DFT results

Formula & Symmetry & Case & Method & Antisite fraction at 1000 K from an MLIP-based cluster expansion [%] & Ordering energy from an MLIP-based cluster expansion [meV per atom] \\
\hline
rhombohedral Tb$_{2}$Fe$_{3}$Al & No. 166 & pair: Al Fe & PET-OMat, in a cluster expansion on structures that the potential relaxed and DFT didn't & 75 & 5 \\
trigonal Ti$_{2}$VC$_{3}$ & No. 164 & pair: Ti V & PET-OMATPES, in a cluster expansion on structures that the potential relaxed and DFT didn't & 66.6 & 8 \\
orthorhombic Ca$_{2}$GaSn & No. 38 & pair: Ga Sn & PET-MAD, in a cluster expansion on structures that the potential relaxed and DFT didn't & 50 & 9 \\
Lu2RuCu3Si4 & P-4m2 & pair: Cu Ru & PET-MAD, in a cluster expansion on structures that the potential relaxed and DFT didn't & 75 & -4 \\
HfTiN2 & R-3m & pair: Hf Ti & PET-MAD, in a cluster expansion on structures that the potential relaxed and DFT didn't & 50 & -2 \\